Computed values

a t-HfO$_{2}$ (100) slab in vacuum (P42/nmc, 8 cation layers) (indexed in a 3.6 × 3.6 × 5.2 Å basis, double-sided H$_{2}$O adsorption, 1 per side per 37 Å² cell) was studied in r2SCAN+rVV10 (remark: this method missed its lab check; it may have no barrier to the lower form; only metastable), where its E$_{surf}$ (mean of both faces, relative to the crystal and free H2O at 0 K) equals 0.9 J/m².